Compound, Space group, Functional, Remark, Mixing energy relative to AlP and AlAs in the F-43m structure [meV atom⁻¹]
Al2AsP, "P-4m2, no. 115", PET-OMat-S (machine-learned potential), -, 6.631
Al4As3P, "P-43m, no. 215", HSE06, doubtful: it includes the strain energy of another functional's geometry, 5.397
Al3As2P, "Cc, no. 9", r2SCAN, doubtful: it includes the strain energy of another functional's geometry, 3.399
Al6AsP5, "Cm, no. 8", optB88-vdW, doubtful: it includes the strain energy of another functional's geometry, 2.566
Al4AsP3, "P-43m, no. 215", WC, doubtful: it includes the strain energy of another functional's geometry, 5.052